First-principles data

Crystal & Symmetry & Case & Functional & Remark & Specific surface energy [J m⁻²] \\
\hline
Hg2PBr(11-20) surface & R3m & 6.5 Å thick & PBE & - & 0.04 \\
t-hafnium oxide(100) surface & - & 9.0 Å thick & MACE-MPA-0 (machine-learned potential) & - & 1.41 \\
Ni2GeSi & P21 & (100) surface, 4.6 Å film & LDA & doubtful: it includes the strain energy of another functional's geometry & 1.03 \\
M-type lutetium tantalate(010) surface & - & 10.9 Å thick & PBE & - & 1.32 \\